DFT results

We ran HSE06 hybrid DFT on Bi replacing Mo (Bi_Mo) in hexagonal WMoS₄ (space group P6̄m2) (1 in 4) (remark: doubtful) and found that its net spin moment of the cell is 1 μB.

When Sb replacing S (Sb_S) in beta-NaS (under +1% of biaxial strain in the (0001) plane, 1 in 16) is calculated with GGA-PBEsol, the net spin moment of the cell is 0.997 μB and the largest spin moment on one atom is 0.229 μB.

When Mn replacing In (Mn_In) (site 1 of 2) in trigonal In₂Ga₂Se₃Te (space group P3m1) (1 in 8) is calculated with PBE+D3(BJ) (remark: doubtful), the net spin moment of the cell is 4 μB.

When Al replacing Si (Al_Si) in orthorhombic MgSiN₂ (space group Pna2₁) (25% Al) is calculated with PBE+D3, the net spin moment of the cell is 0.935 μB and the largest spin moment on one atom is 0.184 μB.

We ran PBE+D3 on a neutral S-on-Ga antisite defect (S_Ga) (next to 1 Ga and 3 Se) in trigonal InGa₃Se₃S (space group P3m1) (32-atom cell) and found that its net spin moment of the cell is 1 μB and its largest spin moment on one atom is 0.425 μB.

When Sb replacing Se (Sb_Se) (site 1 of 2) in rhombohedral Cd₅S₃Se₂ (space group R3m) (16.7% Sb) is calculated with MS2 (remark: doubtful: the moment doesn't fit the electron count, so bands are partly filled on this k-mesh), the net spin moment of the cell is 0.750 μB and the largest spin moment on one atom is 0.167 μB.

We ran GGA-PBE on Fe replacing Co (Fe_Co) in rhombohedral CoNiTi₂O₆ (space group R3) (1 in 4) and found that its net spin moment of the cell is 21 μB and its largest spin moment on one atom is 3.487 μB.

We ran DFT-LDA on Se substituting for Sb in LiCaSb (space group P4/nmm) (under +1% of biaxial strain in the (001) plane (on the ordered crystal's own axes), 1 in 8) (remark: doubtful) and found that its net spin moment of the cell is 0.003 μB and its largest spin moment on one atom is 0.000 μB.

When the neutral O vacancy (V_O) (site 2 of 4) in monoclinic LiNiP₂O₇ (space group C2) (33-atom cell) is calculated with HSE06 hybrid DFT, the net spin moment of the cell is 5 μB and the largest spin moment on one atom is 1.738 μB.

When O substituting for N (site 7 of 7) in YSc3In3N7 (space group R3m) (4.76% O) is calculated with rSCAN (remark: doubtful: the moment doesn't fit the electron count, so bands are partly filled on this k-mesh), the net spin moment of the cell is 0.624 μB and the largest spin moment on one atom is 0.062 μB.

We ran GGA-PBE on the neutral W vacancy (V_W) in hexagonal WO₃ (space group P6/mmm) (24-atom cell) (remark: doubtful: the moment doesn't fit the electron count, so bands are partly filled on this k-mesh) and found that its net spin moment of the cell is 2.5 μB and its largest spin moment on one atom is 0.353 μB.

When neutral interstitial H (Hᵢ) in monoclinic ScCu₃In₂O₆ (space group C2/m) (36-atom cell) is calculated with GGA-PBE, the net spin moment of the cell is 0.946 μB and the largest spin moment on one atom is 0.201 μB.

We ran GGA-PBE on N replacing O (N_O) (site 3 of 4) in trigonal Zn₄GeSiO₈ (space group P3m1) (1 in 16) and found that its net spin moment of the cell is 1 μB and its largest spin moment on one atom is 0.440 μB.

When a neutral N vacancy (site 2 of 5) in Sc5Al3N8 (space group P-6m2) (48-atom cell) is calculated with HSE06 hybrid DFT (remark: doubtful), the net spin moment of the cell is 0.000 μB and the largest spin moment on one atom is 0.002 μB.

When a neutral Co vacancy in BeCo2O3 (space group Imm2) (30-atom cell) is calculated with GGA-PBE (remark: doubtful: the moment doesn't fit the electron count, so bands are partly filled on this k-mesh), the net spin moment of the cell is 3.341 μB and the largest spin moment on one atom is 2.436 μB.

We ran vdW-DF-cx on Bi replacing Si (Bi_Si) (site 2 of 2) in monoclinic La₂Si₂O₇ (space group P2₁/m) (25% Bi) and found that its net spin moment of the cell is 1 μB and its largest spin moment on one atom is 0.273 μB.

We ran WC on a neutral Ga vacancy in InGaZnO4 (space group R3m) (28-atom cell) and found that its net spin moment of the cell is 3 μB and its largest spin moment on one atom is 0.540 μB.

We ran r2SCAN meta-GGA on P replacing O (P_O) (site 3 of 4) in monoclinic ZrTi₃O₈ (space group P2) (1 in 16) and found that its net spin moment of the cell is 1 μB and its largest spin moment on one atom is 0.207 μB.

We ran r2SCAN+rVV10 on Fe replacing Mo (Fe_Mo) (site 2 of 2) in orthorhombic WMo₃S₈ (space group Imm2) (1 in 6) and found that its net spin moment of the cell is 2 μB and its largest spin moment on one atom is 2.265 μB.

When Al replacing Ge (Al_Ge) (site 1 of 2) in tetragonal HfZrGe₂O₈ (space group I4̄m2) (1 in 6) is calculated with GGA-PBE (remark: doubtful), the net spin moment of the cell is 0.000 μB and the largest spin moment on one atom is 0.000 μB.

When B replacing Si (B_Si) in tetragonal Mg₂SnSiN₄ (space group I4̄) (1 in 4) is calculated with DFT-LDA, the net spin moment of the cell is 1 μB and the largest spin moment on one atom is 0.174 μB.

We ran GGA-PBE on Zr replacing Lu (Zr_Lu) in trigonal LuF₃ (space group P3̄m1) (under +1.2% of biaxial strain in the (0001) plane, 1 in 9) and found that its net spin moment of the cell is 1 μB and its largest spin moment on one atom is 0.766 μB.

We ran PBE+D3(BJ) on a neutral Bi-on-Te antisite (site 3 of 4) in kochkarite (PbBi4Te7) (space group P-3m1) (36-atom cell) (remark: doubtful) and found that its net spin moment of the cell is 0.011 μB and its largest spin moment on one atom is 0.001 μB.

We ran GGA-PBEsol on the neutral Si vacancy (V_Si) (site 1 of 4) in trigonal SnSi₄C₅ (space group P3m1) (30-atom cell) (remark: doubtful: the moment doesn't fit the electron count, so bands are partly filled on this k-mesh) and found that its net spin moment of the cell is 1.267 μB and its largest spin moment on one atom is 0.238 μB.